Formula & Symmetry & Case & Theory & Lowest zone-center optical phonon frequency (negative if imaginary) [cm⁻¹] \\
\hline
orthorhombic Al1 N7 Sc6 & Immm & -1.6% biaxial strain in the (001) plane & DFT-r2SCAN & 114.3 \\
rhombohedral Al4 P4 S1 Zn1 & R3m & - & DFT-r2SCAN & 64.10 \\